DFT results

Formula; Case; Method; Remark; Isotropic ¹¹B hyperfine coupling constant [MHz]; Axial part b of the boron-11 hyperfine tensor (where A∥ = a + 2b) [MHz]
h-boron nitride; C_N–V_B pair, at the measured lattice, charge -1, spin 1/2, about C1 symmetry, nucleus: B with 3 N at 1.42 to 1.47 Å, 2.4 Å from the atom with the most spin; DFT-HSE06; "a lower, rearranged state exists; in a test radical the isotropic part was over 25% off the all-electron value"; 0.41; 1.69